Computed values

[HSE06 on r2SCAN geometries] amorphous indium gallium zinc oxide with an atomic ratio of In:Ga:Zn = 1:2:1, nearest metal to an H on metal at an O vacancy holding two H (charge +2) (remark: such values missed their lab check; a learned potential made the glass; some sites include a lasting rearrangement of the glass): ⁷¹Ga QCC magnitude (C_Q), avg. of 4 sites where the metal is Ga = 18.6 MHz, smallest magnitude of the ⁷¹Ga quadrupole coupling constant C_Q over 4 sites where the metal is Ga = 9.7 MHz, greatest absolute value of e²qQ/h (C_Q) for ⁷¹Ga among 4 such sites occupied by gallium = 28.5 MHz, 1σ spread in the absolute ⁷¹Ga quadrupole coupling constant C_Q across 4 sites where the atom is Ga = 9.0 MHz
[r2SCAN meta-GGA] amorphous In-Ga-Zn oxide (In:Ga:Zn = 2:1:3), In atom (bonded to 6 O; 2.18 Å from the defect) at an O vacancy with one H 3.7 Å away (charge +1; as H on metal; the missing O was bonded to 3 In and 2 Zn; the metals nearest to the vacant site are Zn at 2.2 Å, In at 2.2 Å, In at 2.3 Å, In at 2.5 Å and Zn at 2.5 Å) (remark: such values missed their lab check, which had only other elements; a learned potential made the glass): ¹¹⁵In NQCC (C_Q) = 139 MHz, quadrupolar asymmetry = 0.31
[HSE06 on r2SCAN geometries] a-InGaZnO4 model prepared by cooling at 3 K/ps, Zn atom (with a share of the trapped electrons; neighbours O at 1.96, 2.21 and 2.31 Å; nearest metal Zn at 2.53 Å; 1.57 Å from the defect) at an O vacancy with one H 3.4 Å away (charge -1; as H on metal; the missing O was bonded to 2 Ga and 2 Zn; the metals nearest to the vacant site are Zn at 1.3 Å, Zn at 1.6 Å, Ga at 2.3 Å, In at 2.8 Å and Ga at 3.2 Å) (remark: such values missed their lab check; a learned potential made the glass; it may ionize in a larger cell; metals trap two of the electrons, and in HSE06 such forms are almost never as stable as charge +1): ⁶⁷Zn C_Q = -30.8 MHz, quadrupolar asymmetry = 0.19
[PBEsol on HSE06 geometries] HfO2 on GaN(0001), O vacancy (charge +2; 2.5 Å into the amorphous HfO2 from the interface at the Ga face (0001) of GaN; nearest its centre are O at 2.1 Å, O at 2.1 Å and O at 2.3 Å) in a stack (remark: atoms' shifts narrowly missed their lab check; one small model of the interface): change in O 1s binding energy on introducing the defect (initial-state model, single atom, lower in value of 2 kinds of site 2.1 Å from the defect centre) = 0.48 eV, defect-induced initial-state O 1s binding-energy shift for one atom 2.1 Å from the defect center (higher-valued of 2 site types at that distance) = 0.73 eV, defect-induced initial-state O 1s core-level shift for one atom 2.3 Å from the defect center = 0.73 eV, defect-induced initial-state Hf 4f core-level shift for one atom 2.3 Å from the defect center = 0.80 eV, average initial-state Hf 4f BE shift due to the defect for 2 atoms 2.5 Å from its center = 0.27 eV, defect-induced initial-state O 1s core-level shift for one atom 2.5 Å from the defect center = 0.53 eV